Relaxed structures from a DFT study of Zn on Hf's site near the interface of amorphous HfO2 on amorphous In3GaZn2O8

They can include metastable forms and reference structures, such as a clean host or a free molecule. Learned potentials proposed many of the starting structures, and made any amorphous part.

A periodic cell (Ga10Hf39In30O160Zn21, charge -1, net moment 1 μB), relaxed in r2SCAN:
260
Lattice="11 0 0 0 11 0 0 0 26.6804" pbc="T T T"
In 1.698 9.351 0.284
O 4.325 5.852 0.351
O 5.313 10.83 0.501
Zn 5.979 1.632 0.623
Ga 0.84 4.088 0.716
O 3.458 8.344 0.679
O 10.501 5.409 0.897
In 9.66 1.827 0.972
O 0.344 7.86 1.133
O 6.959 5.261 1.453
Zn 6.878 7.358 1.456
O 7.478 9.671 1.51
O 8.828 7.314 1.583
In 9.629 9.389 1.781
O 0.577 2.64 1.912
In 1.973 1.033 1.971
Zn 5.593 3.934 2.047
O 1.917 5.093 1.96
In 4.823 9.538 2.024
O 0.71 10.287 1.959
In 3.628 6.556 2.128
In 8.836 5.248 2.338
Ga 0.692 6.482 2.372
O 9.26 0.414 2.487
O 6.407 2.157 2.514
O 3.558 2.276 2.503
Zn 7.272 0.273 2.601
O 9.138 3.203 2.774
O 5.365 7.639 2.777
O 3.147 10.468 2.962
Zn 2.981 3.866 3.347
O 2.073 7.387 3.265
O 4.61 5.019 3.375
O 10.496 5.911 3.65
In 1.544 9.306 3.708
O 5.742 10.648 3.678
Zn 4.336 1.016 3.764
Zn 7.682 2.513 3.925
O 10.247 9.093 3.9
In 10.972 3.427 3.985
O 0.657 1.345 4.305
O 7.906 5.612 4.268
In 9.957 0.143 4.517
In 5.778 6.481 4.606
In 9.239 7.37 4.668
O 1.815 3.979 4.846
O 7.989 0.662 4.907
O 7.264 8.037 4.915
In 6.621 9.866 5.41
O 3.503 1.319 5.473
O 7.045 3.084 5.676
O 9.783 3.674 5.671
O 3.836 6.881 5.669
O 1.856 9.268 5.768
Ga 8.08 4.644 5.878
In 1.543 1.222 6.226
In 2.598 5.271 6.263
O 6.287 5.472 6.371
O 4.749 9.668 6.441
O 10.672 0.038 6.526
Ga 3.354 8.431 6.532
O 9.899 7.919 6.563
Ga 4.241 0.4 6.883
In 7.636 1.418 6.912
Zn 5.484 3.567 6.879
Zn 0.317 9.169 6.968
O 7.505 10.348 7.237
O 5.573 1.542 7.411
O 3.805 4.199 7.524
O 8.782 5.306 7.491
O 0.997 5.528 7.51
In 10.559 3.975 7.683
O 2.723 0.321 7.906
O 0.839 2.263 7.942
Ga 9.131 7.051 7.948
O 9.056 2.299 8.093
Zn 6.364 6.045 8.172
O 2.841 8.066 8.28
In 10.309 0.56 8.564
O 6.325 4.055 8.816
O 7.519 7.556 8.757
O 0.495 9.74 8.866
Zn 1.457 6.716 8.996
In 7.021 9.682 9.121
O 10.393 7.006 9.301
Zn 5.41 1.292 9.41
Zn 2.136 1.92 9.353
In 2.641 9.793 9.502
In 4.309 4.441 9.569
O 4.957 10.362 9.619
O 7.271 1.158 9.746
In 8.004 3.319 9.763
O 10.032 4.215 9.813
O 5.269 6.411 9.826
O 9.055 10.004 9.756
O 3.986 2.421 9.9
O 2.647 5.626 10.248
Ga 10.51 8.776 10.263
O 10.431 1.181 10.523
O 2.312 0.432 10.745
O 1.328 7.989 10.716
Ga 9.789 5.882 10.79
In 7.005 7.046 11.002
In 3.755 7.184 11.098
O 1.652 2.941 11.2
O 7.992 5.234 11.179
O 6.637 9.075 11.19
In 8.539 0.536 11.276
O 9.154 7.634 11.351
In 10.604 3.01 11.601
O 3.534 9.136 11.619
Ga 5.14 10.113 11.584
O 8.493 2.667 11.784
Zn 0.764 0.362 11.852
In 3.556 1.899 11.94
O 4.055 4.053 12.1
In 2.029 4.769 12.12
O 10.805 9.669 12.086
O 10.865 5.216 12.188
O 5.426 0.872 12.259
O 5.387 6.741 12.543
In 1.35 8.329 12.792
Zn 8.045 4.19 12.913
In 9.133 8.768 13.117
O 8.08 10.675 13.072
O 10.817 1.479 13.162
O 2.578 6.567 13.202
Ga 4.983 5.082 13.271
O 2.605 0.972 13.578
O 5.211 9.833 13.693
O 6.392 4.069 13.812
O 10.716 7.482 13.886
O 1.227 3.9 13.97
Zn 5.87 8.023 13.986
O 7.721 7.672 14.08
Hf 6.355 0.407 14.238
Zn 3.381 10.348 14.345
O 9.197 4.57 14.42
Hf 10.977 5.567 14.391
Zn 9.773 0.686 14.686
Hf 1.18 2.004 14.705
O 2.243 8.752 14.678
O 4.306 5.271 15.006
O 5.189 1.908 15.118
O 8.07 0.439 15.417
Hf 3.131 6.969 15.351
O 0.474 10.912 15.389
Zn 8.288 6.68 15.573
O 10.427 2.398 15.668
O 4.895 7.95 15.671
Hf 5.801 3.877 15.788
O 1.488 5.886 15.841
O 5.853 10.746 16.195
O 2.452 2.338 16.254
O 10.003 5.93 16.264
O 3.114 10.699 16.296
O 7.47 2.796 16.397
Hf 9.257 3.837 16.44
O 6.929 5.44 16.384
Hf 1.366 9.713 16.681
Hf 4.339 1.177 16.88
O 7.645 7.92 17.048
Hf 5.81 8.908 17.201
Hf 7.782 0.91 17.343
O 2.497 7.807 17.28
O 4.631 3.387 17.36
O 10.801 8.274 17.374
O 0.154 4.092 17.598
Hf 0.659 6.404 17.673
O 9.468 10.675 17.673
Hf 2.04 3.298 17.934
O 9.248 2.077 18.235
O 8.628 4.641 18.211
O 5.942 1.258 18.348
Hf 7.083 6.012 18.348
Hf 9.046 8.791 18.338
O 5.305 7.364 18.424
O 4.488 9.877 18.514
O 7.218 9.996 18.523
O 1.286 10.654 18.477
O 3.38 1.857 18.723
O 2.196 5.171 18.729
O 0.905 2.114 19.125
Hf 10.486 0.552 19.235
O 5.958 4.819 19.331
Hf 10.062 3.671 19.435
Hf 3.609 8.122 19.388
Hf 5.246 3.005 19.469
O 10.686 5.866 19.503
O 8.343 7.183 19.495
O 1.493 7.701 19.739
O 10.023 9.458 19.994
Hf 5.902 10.629 20.046
Hf 2.485 0.65 20.121
O 6.841 2.479 20.504
O 9.834 1.932 20.685
O 8.724 4.517 20.711
Hf 1.527 5.762 20.659
O 3.613 6.551 20.68
O 2.72 9.685 20.736
O 4.515 0.975 20.757
O 5.095 8.965 20.88
O 0.623 0.16 21.017
O 0.489 3.978 21.036
O 4.272 3.667 21.166
Hf 9.297 6.351 21.154
Hf 0.705 9.052 21.202
O 7.37 10.645 21.349
O 2.3 1.895 21.736
O 0.108 6.968 21.883
Hf 7.515 3.518 21.999
Hf 0.3 2.121 22.11
O 8.023 7.613 22.092
Hf 4.375 5.448 22.251
O 6.399 5.208 22.371
O 2.243 5.608 22.564
Hf 3.928 9.054 22.619
Hf 4.152 2.145 22.735
Hf 8.199 9.524 22.673
O 4.458 0.031 22.782
O 1.973 8.533 22.826
O 10.217 9.367 22.803
O 8.843 5.363 23.08
O 6.223 2.4 23.22
O 8.988 2.603 23.192
O 4.833 7.316 23.23
O 0.568 0.663 23.732
O 4.055 4.036 23.711
O 0.499 3.243 23.811
Hf 7.213 6.603 23.788
Hf 1.343 6.859 23.854
O 7.192 8.675 24.238
O 8.623 10.919 24.225
O 3.215 1.673 24.483
Hf 9.783 4.163 24.505
Hf 7.562 1.677 24.584
O 3.907 9.283 24.703
Hf 10.487 10.227 24.711
O 6.125 0.299 24.917
O 10.896 5.916 24.901
O 5.721 5.811 25.008
O 2.819 6.338 25.055
Hf 1.275 1.823 25.277
O 0.586 8.504 25.252
O 8.025 3.535 25.361
Zn 4.145 0.132 25.467
O 8.348 6.314 25.496
Hf 4.477 7.489 25.576
Hf 3.916 4.395 25.689
Hf 7.136 9.909 26.104
O 10.846 0.531 26.216
O 10.604 3.108 26.183
O 2.195 3.529 26.244
O 9.233 9.152 26.195
Zn 6.913 4.828 26.267
Hf 9.986 7.131 26.357
O 2.387 0.372 26.59
O 7.879 1.104 26.629
O 6.079 8.219 26.569
O 5.316 3.321 26.674

A periodic cell (Ga10Hf39In30O160Zn21, charge +2), relaxed in r2SCAN:
260
Lattice="11 0 0 0 11 0 0 0 26.6804" pbc="T T T"
O 5.245 3.449 0.041
In 1.63 9.402 0.211
O 2.642 0.437 0.342
O 4.342 5.926 0.344
O 4.106 0.307 0.398
Ga 0.813 4.062 0.683
O 3.431 8.438 0.666
O 10.402 5.397 0.826
Zn 4.821 1.957 1.145
In 9.524 1.962 1.089
O 0.277 7.819 1.111
O 6.632 10.136 1.192
O 7.052 5.443 1.365
Zn 6.804 7.45 1.556
In 9.762 9.373 1.808
O 1.897 5.106 1.878
O 0.475 2.704 1.973
Zn 5.734 4.199 2.012
In 4.726 9.656 1.998
O 0.723 10.241 1.995
In 3.601 6.644 2.089
O 8.628 7.627 2.26
Zn 7.144 0.475 2.432
In 1.745 1.049 2.362
O 6.352 2.323 2.422
In 8.822 5.312 2.377
Ga 0.681 6.459 2.364
O 9.124 0.309 2.45
O 3.476 2.238 2.598
O 9.025 3.223 2.814
O 5.279 7.747 2.814
O 3.091 10.473 3.137
Zn 3.006 3.965 3.315
O 4.614 5.098 3.331
O 2.033 7.357 3.269
O 10.488 5.845 3.621
O 5.713 10.792 3.66
In 1.519 9.241 3.815
Zn 4.218 0.96 3.971
Zn 7.527 2.544 3.969
In 10.932 3.554 4.028
O 10.31 9.172 3.991
O 0.608 1.362 4.298
O 7.843 5.642 4.293
In 9.861 0.184 4.533
In 9.083 7.487 4.533
In 5.691 6.566 4.652
O 1.821 4.062 4.793
O 7.931 0.764 4.938
O 7.133 8.088 5.033
In 6.544 9.965 5.398
O 3.416 1.419 5.602
O 7.002 3.137 5.739
O 9.748 3.704 5.7
O 3.773 6.941 5.686
Ga 8.057 4.693 5.898
O 1.816 9.323 5.863
In 1.466 1.158 6.286
In 2.574 5.302 6.273
O 6.212 5.495 6.395
O 4.684 9.754 6.44
O 10.594 0.066 6.533
O 9.831 7.891 6.478
Ga 3.326 8.481 6.597
Zn 5.457 3.614 6.902
Ga 4.192 0.457 6.989
In 7.607 1.46 6.982
Zn 0.199 9.161 6.957
O 7.448 10.394 7.232
O 5.532 1.614 7.444
O 3.79 4.242 7.542
O 8.725 5.306 7.53
O 0.988 5.544 7.54
In 10.539 3.993 7.711
Ga 9.104 7.065 7.909
O 2.666 0.332 7.98
O 0.811 2.277 7.962
O 9.055 2.339 8.119
Zn 6.35 6.074 8.2
O 2.849 8.07 8.335
In 10.281 0.582 8.592
O 6.3 4.084 8.825
O 7.509 7.577 8.752
O 0.45 9.749 8.849
Zn 1.432 6.744 9.027
In 6.99 9.68 9.106
O 10.371 7.036 9.269
Zn 2.108 1.93 9.383
Zn 5.408 1.324 9.465
In 2.588 9.789 9.544
In 4.3 4.46 9.606
O 4.944 10.395 9.612
O 7.27 1.225 9.709
In 7.996 3.389 9.771
O 10.044 4.25 9.822
O 9.02 10.043 9.753
O 3.964 2.438 9.907
O 5.278 6.418 9.857
O 2.636 5.664 10.26
Ga 10.472 8.806 10.258
O 10.431 1.195 10.552
O 1.282 8.012 10.708
O 2.299 0.446 10.775
Ga 9.805 5.92 10.786
In 7.015 7.072 11.026
In 3.782 7.195 11.126
O 1.653 2.949 11.217
O 8.011 5.268 11.178
O 6.612 9.09 11.169
In 8.503 0.579 11.258
O 9.167 7.673 11.345
In 10.601 3.042 11.6
O 3.504 9.149 11.615
Ga 5.122 10.121 11.584
O 8.495 2.697 11.776
Zn 0.761 0.393 11.878
In 3.576 1.918 11.955
O 4.069 4.08 12.086
In 2.038 4.79 12.123
O 10.827 9.698 12.102
O 5.442 0.881 12.237
O 10.882 5.249 12.184
O 5.41 6.769 12.566
In 1.37 8.353 12.8
Zn 8.072 4.223 12.91
O 8.067 10.68 13.032
In 9.154 8.796 13.126
O 10.825 1.511 13.177
O 2.614 6.598 13.192
Ga 5.011 5.097 13.262
O 2.633 0.979 13.589
O 5.214 9.84 13.676
O 6.418 4.08 13.792
O 10.734 7.509 13.888
O 1.251 3.923 13.969
Zn 5.891 8.041 14.029
O 7.743 7.683 14.07
Hf 6.391 0.386 14.227
O 9.233 4.581 14.406
Hf 0.003 5.594 14.384
Zn 3.409 10.354 14.381
Zn 9.816 0.696 14.681
Hf 1.228 2.024 14.702
O 2.261 8.764 14.706
O 4.356 5.279 15.006
O 5.232 1.909 15.082
Hf 3.193 6.974 15.339
O 8.136 0.336 15.395
O 0.552 10.969 15.389
Zn 8.313 6.7 15.564
O 10.437 2.399 15.655
O 4.93 7.979 15.715
Hf 5.857 3.869 15.763
O 1.525 5.923 15.821
O 2.507 2.343 16.236
O 5.886 10.728 16.183
O 7.526 2.748 16.333
O 10.024 5.93 16.265
Hf 9.261 3.853 16.42
O 7.035 5.385 16.383
O 3.187 10.667 16.354
Hf 1.383 9.72 16.664
Hf 4.399 1.188 16.835
O 7.686 7.899 17.062
Hf 7.883 0.874 17.3
O 2.577 7.79 17.302
O 10.876 8.245 17.322
Hf 5.885 8.928 17.272
O 4.698 3.394 17.359
O 0.2 4.076 17.559
Hf 0.673 6.359 17.649
O 9.61 10.64 17.644
Hf 2.071 3.26 17.932
O 8.683 4.595 18.223
O 6.018 1.266 18.279
O 9.285 2.026 18.253
Hf 9.131 8.766 18.308
Hf 7.124 5.984 18.356
O 5.354 7.275 18.396
O 7.332 10.032 18.479
O 1.418 10.583 18.5
O 3.43 1.817 18.687
O 2.254 5.155 18.695
O 4.668 9.764 18.74
O 0.923 2.067 19.076
Hf 3.559 8.019 19.192
Hf 10.555 0.477 19.273
Hf 5.265 2.95 19.425
Hf 10.128 3.616 19.411
O 6.122 4.713 19.406
O 10.727 5.813 19.491
O 8.411 7.135 19.473
O 1.511 7.655 19.719
O 10.183 9.357 19.921
Hf 2.667 0.513 20.087
Hf 6.29 10.947 20.121
O 6.853 2.218 20.49
Hf 1.593 5.722 20.621
O 3.727 6.587 20.627
O 4.619 1.011 20.744
O 9.937 1.902 20.697
O 8.79 4.413 20.741
O 3.012 9.537 20.735
O 0.791 0.067 20.996
O 0.587 3.954 20.987
O 8.055 10.837 20.994
O 4.341 3.652 21.132
Hf 9.359 6.278 21.138
Hf 0.782 8.985 21.203
O 5.923 9.523 21.591
O 2.388 1.851 21.657
Hf 7.523 3.387 21.949
O 0.181 6.9 21.878
Hf 0.427 2.096 22.026
O 8.065 7.541 22.041
Hf 4.45 5.443 22.197
O 6.467 5.1 22.374
Hf 8.02 9.509 22.445
O 2.347 5.569 22.503
Hf 4.113 9.107 22.614
Hf 4.187 2.137 22.674
O 10.18 9.292 22.704
O 2.065 8.521 22.816
O 4.284 0.077 23.016
O 8.916 5.339 23.092
O 6.247 2.274 23.227
O 4.938 7.288 23.173
O 8.922 2.594 23.252
O 0.402 0.704 23.634
O 4.098 4.003 23.681
Hf 7.248 6.571 23.735
O 0.507 3.216 23.771
Hf 1.428 6.835 23.767
O 8.53 10.81 24.093
O 7.172 8.621 24.179
O 3.168 1.693 24.524
Hf 9.784 4.118 24.482
Hf 10.441 10.163 24.517
Hf 7.609 1.662 24.683
O 3.912 9.205 24.72
O 0.022 5.798 24.854
Zn 4.267 0.118 25.006
O 5.758 5.775 24.98
O 2.897 6.322 25.005
O 0.521 8.375 25.141
O 6.167 0.319 25.23
Hf 1.262 1.827 25.183
O 8.092 3.486 25.511
O 8.43 6.329 25.459
Hf 3.869 4.46 25.627
Hf 4.568 7.476 25.581
Hf 7.312 9.815 25.957
O 0.478 0.096 26.053
O 10.649 2.931 26.182
O 2.18 3.53 26.22
Zn 6.932 4.838 26.223
Hf 10.138 7.055 26.178
O 9.274 9.095 26.298
O 8.394 0.859 26.439
O 6.21 8.14 26.524

A periodic cell (Ga10Hf39In30O160Zn21), relaxed in r2SCAN:
260
Lattice="11 0 0 0 11 0 0 0 26.6804" pbc="T T T"
O 5.249 3.432 0.036
In 1.653 9.406 0.199
O 4.335 5.9 0.342
O 2.68 0.418 0.373
O 4.153 0.277 0.48
Ga 0.805 4.069 0.692
O 3.433 8.42 0.683
O 10.399 5.403 0.824
In 9.525 1.967 1.083
O 0.288 7.819 1.104
Zn 4.83 1.954 1.159
O 6.674 10.103 1.215
O 7.05 5.449 1.363
Zn 6.81 7.466 1.552
In 9.766 9.379 1.798
O 1.889 5.107 1.892
O 0.479 2.699 1.974
Zn 5.73 4.202 1.999
In 4.731 9.656 2.007
O 0.727 10.237 1.989
In 3.602 6.639 2.082
O 8.641 7.626 2.237
O 9.136 0.315 2.446
Zn 7.15 0.473 2.439
In 1.754 1.044 2.357
O 6.374 2.327 2.407
In 8.823 5.319 2.372
Ga 0.683 6.468 2.367
O 3.479 2.243 2.614
O 9.033 3.23 2.801
O 5.279 7.742 2.811
O 3.087 10.47 3.16
Zn 3.005 3.969 3.324
O 4.615 5.096 3.325
O 2.038 7.358 3.272
O 10.49 5.856 3.621
O 5.709 10.799 3.663
In 1.517 9.24 3.816
Zn 4.213 0.96 3.982
Zn 7.537 2.56 3.963
In 10.929 3.552 4.031
O 10.31 9.168 3.985
O 0.611 1.358 4.299
O 7.848 5.647 4.28
In 9.865 0.182 4.529
In 9.085 7.483 4.531
In 5.692 6.57 4.655
O 1.816 4.059 4.796
O 7.934 0.758 4.921
O 7.138 8.108 4.986
In 6.55 9.972 5.401
O 3.412 1.409 5.614
O 6.985 3.138 5.715
O 9.732 3.704 5.688
O 3.764 6.934 5.684
Ga 8.025 4.7 5.9
O 1.808 9.302 5.866
In 1.463 1.15 6.293
In 2.559 5.297 6.288
O 6.232 5.525 6.383
O 4.685 9.74 6.435
O 10.593 0.056 6.527
O 9.811 7.893 6.481
Ga 3.324 8.471 6.601
Zn 5.435 3.606 6.913
Ga 4.189 0.44 7
In 7.593 1.471 6.959
Zn 0.192 9.149 6.961
O 7.468 10.396 7.229
O 5.533 1.583 7.444
O 8.724 5.299 7.53
O 0.952 5.552 7.518
O 3.765 4.244 7.553
In 10.528 3.991 7.701
Ga 9.094 7.058 7.914
O 2.656 0.309 7.974
O 0.8 2.271 7.96
O 9.043 2.334 8.104
Zn 6.33 6.072 8.191
O 2.854 8.065 8.339
In 10.255 0.573 8.583
O 6.295 4.078 8.827
O 7.499 7.579 8.751
O 0.435 9.744 8.846
Zn 1.431 6.733 9.014
In 6.987 9.685 9.103
O 10.359 7.034 9.274
Zn 2.095 1.931 9.385
Zn 5.404 1.322 9.462
In 4.289 4.455 9.6
In 2.57 9.782 9.552
O 4.943 10.39 9.609
O 7.266 1.223 9.729
In 7.991 3.372 9.771
O 10.036 4.239 9.823
O 9.012 10.034 9.756
O 3.956 2.432 9.907
O 5.265 6.417 9.852
O 2.631 5.658 10.261
Ga 10.467 8.794 10.262
O 10.415 1.199 10.534
O 1.288 8.028 10.713
O 2.293 0.442 10.777
Ga 9.794 5.911 10.782
In 7.005 7.067 11.01
In 3.767 7.197 11.116
O 1.646 2.956 11.215
O 7.998 5.26 11.173
O 6.608 9.083 11.169
In 8.505 0.572 11.265
O 9.153 7.66 11.351
In 10.598 3.033 11.603
O 3.509 9.147 11.623
Ga 5.122 10.121 11.578
O 8.492 2.693 11.787
Zn 0.738 0.379 11.859
In 3.557 1.907 11.951
O 4.063 4.072 12.092
In 2.032 4.79 12.121
O 10.792 9.693 12.1
O 5.429 0.877 12.245
O 10.873 5.252 12.184
O 5.399 6.764 12.561
In 1.361 8.365 12.796
Zn 8.07 4.225 12.909
O 8.045 10.672 13.031
In 9.136 8.791 13.123
O 10.833 1.508 13.171
O 2.599 6.598 13.197
Ga 5.003 5.093 13.261
O 2.643 0.99 13.61
O 5.21 9.831 13.677
O 6.418 4.091 13.797
O 10.729 7.518 13.89
O 1.246 3.934 13.971
Zn 5.883 8.033 14.023
O 7.735 7.68 14.08
Hf 6.387 0.377 14.222
O 9.228 4.597 14.406
Hf 0.002 5.604 14.38
Zn 3.406 10.357 14.377
Zn 9.823 0.706 14.691
Hf 1.212 2.036 14.697
O 2.26 8.765 14.703
O 4.35 5.277 15.006
O 5.243 1.911 15.085
Hf 3.189 6.975 15.334
O 8.136 0.349 15.393
O 0.549 10.96 15.391
Zn 8.312 6.694 15.569
O 10.45 2.403 15.675
O 4.93 7.971 15.717
Hf 5.861 3.871 15.767
O 1.525 5.925 15.822
O 2.512 2.351 16.225
O 5.879 10.716 16.173
O 7.536 2.76 16.334
O 10.031 5.936 16.262
Hf 9.279 3.853 16.413
O 7.018 5.396 16.39
O 3.186 10.665 16.354
Hf 1.383 9.724 16.667
Hf 4.397 1.188 16.826
O 7.695 7.901 17.063
Hf 7.889 0.882 17.3
O 2.58 7.788 17.302
O 10.877 8.244 17.325
Hf 5.891 8.924 17.271
O 4.699 3.398 17.361
O 0.202 4.092 17.565
O 9.616 10.641 17.648
Hf 0.674 6.357 17.651
Hf 2.069 3.261 17.921
O 8.69 4.596 18.216
O 6.022 1.267 18.26
O 9.277 2.02 18.276
Hf 9.133 8.767 18.313
Hf 7.131 5.968 18.366
O 5.362 7.272 18.398
O 7.335 10.034 18.472
O 1.42 10.588 18.501
O 3.418 1.813 18.665
O 2.259 5.154 18.691
O 4.673 9.759 18.733
O 0.914 2.076 19.066
Hf 3.567 8.016 19.192
Hf 10.555 0.481 19.282
Hf 5.26 2.934 19.429
Hf 10.127 3.62 19.409
O 6.13 4.7 19.413
O 10.731 5.822 19.496
O 8.414 7.136 19.476
O 1.52 7.656 19.718
O 10.196 9.35 19.922
Hf 2.687 0.513 20.085
Hf 6.304 10.955 20.122
O 6.87 2.209 20.479
Hf 1.604 5.726 20.619
O 3.73 6.575 20.617
O 4.636 1.039 20.693
O 9.948 1.91 20.708
O 8.797 4.417 20.748
O 3.021 9.535 20.726
O 0.804 0.071 20.997
O 0.593 3.963 20.983
O 8.085 10.837 20.972
O 4.358 3.649 21.136
Hf 9.368 6.283 21.143
Hf 0.795 8.99 21.205
O 2.396 1.867 21.636
O 5.953 9.538 21.592
Hf 7.518 3.381 21.937
O 0.19 6.904 21.881
Hf 0.442 2.108 22.022
O 8.077 7.551 22.039
Hf 4.462 5.442 22.199
O 6.481 5.102 22.367
Hf 8.022 9.521 22.432
O 2.354 5.574 22.5
Hf 4.119 9.155 22.627
Hf 4.188 2.101 22.681
O 10.198 9.302 22.705
O 2.072 8.525 22.814
O 4.203 0.072 22.998
O 8.926 5.358 23.096
O 6.25 2.259 23.218
O 4.968 7.289 23.177
O 8.915 2.609 23.253
O 0.395 0.725 23.63
O 4.116 4.007 23.67
Hf 7.242 6.584 23.732
O 0.505 3.235 23.766
Hf 1.438 6.841 23.766
O 8.535 10.823 24.079
O 7.194 8.628 24.178
Hf 9.779 4.127 24.482
Hf 10.447 10.177 24.514
O 3.162 1.751 24.552
Hf 7.607 1.659 24.684
O 3.903 9.178 24.748
O 0.026 5.806 24.853
Zn 4.25 0.113 25.022
O 5.769 5.763 24.978
O 2.899 6.302 25
O 0.527 8.381 25.137
O 6.17 0.315 25.233
Hf 1.277 1.85 25.175
O 8.092 3.485 25.516
O 8.433 6.333 25.46
Hf 3.871 4.431 25.615
Hf 4.566 7.46 25.576
O 0.517 0.095 26.04
Hf 7.309 9.815 25.955
O 10.646 2.944 26.183
O 2.168 3.55 26.235
Zn 6.938 4.843 26.223
Hf 10.142 7.064 26.174
O 9.283 9.104 26.289
O 8.413 0.856 26.43
O 6.208 8.136 26.515
